{"compound": "Ni2GeNb", "space_group": "Pmmn", "system": "(100) surface, 8.0 Å film", "method": "PBE", "work function Φ [eV]": 4.50}
{"compound": "CsCrS2", "space_group": "R-3m", "system": "(11-20) surface, 5.5 Å film", "method": "PBEsol", "work function Φ [eV]": 2.75}
{"compound": "MnFe2", "space_group": "Fmmm", "system": "(001) surface, 11.9 Å film", "method": "PBEsol", "work function Φ [eV]": 5.00}
{"compound": "MoPt", "system": "(001) film, about 10 Å thick ({10-10} on the underlying hexagonal axes)", "method": "LDA", "work function Φ [eV]": 5.38}
{"compound": "CuPt-ordered Ga2PAs", "system": "(11-20) face, 6.0 Å film", "method": "PBEsol", "work function Φ [eV]": 4.86}
{"compound": "C", "system": "two-dimensional (2D) nanosheet", "method": "PBEsol", "remark": "doubtful", "work function Φ [eV]": 4.32}
{"compound": "NbP", "space_group": "I41md", "system": "(110) surface, 5.9 Å film", "method": "PBE", "work function Φ [eV]": 3.83}
{"compound": "orthorhombic Pt3Cu", "space_group": "Pmmm", "system": "(110) face, 4.5 Å film", "method": "PBE", "work function Φ [eV]": 5.52}
{"compound": "AlB2-type MgB2", "space_group": "P6/mmm", "system": "(11-20) face, 7.7 Å film", "method": "PBEsol", "work function Φ [eV]": 4.47}
{"compound": "tetragonal WNi4", "space_group": "I4/m", "system": "(001) face, 7.1 Å film", "method": "PBE", "work function Φ [eV]": 4.78}
{"compound": "TaN", "system": "slab cut parallel to the (11-20) plane, about 7 Å thick, with Mo for the outermost Ta", "method": "LDA", "work function Φ [eV]": 4.79}
{"compound": "TiNbGe4", "space_group": "F222", "system": "(110) surface, 8.6 Å film", "method": "PBEsol", "work function Φ [eV]": 4.15}